## O3-type KCrO₂
r2SCAN+U results
formation energy: -2.13 eV/atom

## monoclinic barium aluminum phosphide BaAl₂P₂ (P2₁/c), electrons as charge carriers
r2SCAN with spin–orbit coupling results
remark: The undoped crystal's own electrons and holes change the coefficient by 10 μV/K or more up to 10¹⁸ per cm³ at 900 K, and the second set's often at heavier doping and lower temperature too. Those values hang on the gap, and on giving electrons and holes the same relaxation time. r2SCAN usually makes a gap too narrow. HSE06 gives these bands a gap of 1.56 eV
Seebeck coefficient at 300 K (doping 1e+18 per cm³): -566 μV/K
Seebeck coefficient at 300 K (doping 1e+19 per cm³): -369 μV/K
Seebeck coefficient at 300 K (doping 1e+20 per cm³): -183 μV/K
Seebeck coefficient at 300 K (doping 1e+21 per cm³): -64 μV/K

## monoclinic strontium copper zirconium selenide Sr₂Cu₂ZrSe₅ (C2/m)
DFT (r2SCAN) results
mean phonon frequency: 127 cm-1
Debye temperature of the mean phonon frequency: 243 K
widest phonon gap: 0 cm-1
zero point energy: 23.6 meV/atom
isochoric specific heat at 298 K: 0.305 J/(g K)

## K2CaMgSb2 (P-4m2)
r2SCAN+rVV10 results
rms displacement at 298 K (Sb, c): 0.122 Å
rms displacement at 298 K (Sb, perpendicular to c): 0.115 Å

## orthorhombic ordered CdSe₀.₂₅S₀.₇₅ (Pmn2₁), electrons as charge carriers
r2SCAN with spin–orbit coupling results
highest power factor over relaxation time (300 K): 1.5 ×10¹⁰ W/(m K² s)
highest power factor over relaxation time (600 K): 4.2 ×10¹⁰ W/(m K² s)
highest power factor over relaxation time (900 K): 7.5 ×10¹⁰ W/(m K² s)

## CrB-type MoB
DFT (r2SCAN) results
plasma energy: 6.9 eV
root mean square Fermi speed: 0.66 ×10⁶ m/s
states of both spins at Fermi level: 0.43 per eV per atom
electron phonon coupling lambda: 0.57
transport electron phonon coupling: 0.60
phonon energy below which half of the transport coupling lies: 26 meV

## monoclinic Cd1 P1 Sb1 Sn1 (Cc)
r2SCAN with spin–orbit coupling results
remark: The undoped crystal's own electrons and holes change the coefficient by 10 μV/K or more up to 10¹⁸ per cm³ at 600 K and up to 10¹⁹ at 900 K, and the second set's often at heavier doping and lower temperature too. Those values, of which some even have their sign reversed, hang on the gap, and on giving electrons and holes the same relaxation time. r2SCAN usually makes a gap too narrow. HSE06 gives these bands a gap of 0.56 eV
undoped carriers of each sign (300 K): 7.4e+15 per cm³
undoped carriers of each sign (600 K): 3.2e+17 per cm³
undoped carriers of each sign (900 K): 1.8e+18 per cm³

## cubic rubidium palladium fluoride RbPdF₃ (Pm3̄m)
hybrid DFT (HSE06) results
electronic permittivity: 3.18
refractive index: 1.78
birefringence: 0.000
reflectance below the gap: 0.079
electronic polarisability: 7.99 Å³ per formula unit